DFT results

crystal, space group, expt., functional, result
SnYZr₂, "Cmcm, No. 63", -, r2SCAN, density ρ 6.65 g/cm³; signed distance to the hull of all other phases (positive above) 205 meV per atom; cohesive energy (E_coh) 5.03 eV/atom; DOS at the Fermi level 1.09 per eV per atom
AsTeZr, "Immm, No. 71", -, r2SCAN, density ρ 6.74 g/cm³; signed distance to the hull of all other phases (positive above) -6 meV per atom; cohesive energy (E_coh) 4.62 eV/atom; DOS at the Fermi level 0.12 per eV per atom
CsCl-type RuSc, -, density = 7.4 g/cm³ (B2), r2SCAN, density ρ 7.45 g/cm³; signed distance to the hull of all other phases (positive above) -34 meV per atom; cohesive energy (E_coh) 5.72 eV/atom; DOS at the Fermi level 0.76 per eV per atom
Ir₃MnY₂, "P6₃/mmc, No. 194", -, r2SCAN, density ρ 12.59 g/cm³; signed distance to the hull of all other phases (positive above) 18 meV per atom; cohesive energy (E_coh) 6.28 eV/atom; DOS at the Fermi level 0.65 per eV per atom
Bi₂CoZr₄, "I4/mcm, No. 140", -, r2SCAN, density ρ 8.64 g/cm³; signed distance to the hull of all other phases (positive above) 11 meV per atom; cohesive energy (E_coh) 4.98 eV/atom; DOS at the Fermi level 0.46 per eV per atom
BaSnO3, R-3, "BaSnO3 (cubic, Pm-3m): density = 7.24 g/cm³ (298 K)", r2SCAN, density ρ 6.24 g/cm³; signed distance to the hull of all other phases (positive above) 113 meV per atom; cohesive energy (E_coh) 5.11 eV/atom
Cd₁₁Hg₁₂O₂₄Ti, "C2/m, No. 12", -, r2SCAN, density ρ 8.70 g/cm³; signed distance to the hull of all other phases (positive above) 45 meV per atom; cohesive energy (E_coh) 2.83 eV/atom; DOS at the Fermi level 0.09 per eV per atom
Ba3GeO4, Pmn21, -, r2SCAN, density ρ 5.58 g/cm³; signed distance to the hull of all other phases (positive above) 127 meV per atom; cohesive energy (E_coh) 5.13 eV/atom
ZrReP, Pnma, -, r2SCAN, density ρ 10.87 g/cm³; cohesive energy (E_coh) 6.44 eV/atom; DOS at the Fermi level 0.433 per eV per atom
Ca₂Ge₂Zn, "C2/m, No. 12", -, r2SCAN, density ρ 4.37 g/cm³; signed distance to the hull of all other phases (positive above) 41 meV per atom; cohesive energy (E_coh) 3.32 eV/atom; DOS at the Fermi level 0.13 per eV per atom
As₂₄Cd₁₆CuP₈Sn₁₅, "P1, No. 1", -, r²SCAN+rVV10, density ρ 5.49 g/cm³; signed distance to the hull of all other phases (positive above) 33 meV per atom; cohesive energy (E_coh) 2.94 eV/atom; DOS at the Fermi level 0.23 per eV per atom
Ca₂MoN₃, "C2/c, No. 15", -, r2SCAN, density ρ 4.16 g/cm³; signed distance to the hull of all other phases (positive above) 103 meV per atom; cohesive energy (E_coh) 5.09 eV/atom; DOS at the Fermi level 0.24 per eV per atom